{"compound": "CN|Ge2|CN at +3% strain with 14.5×10¹² holes per cm²", "method": "LDA (charged gate)", "electric-field-induced band gap shift [meV]": -10}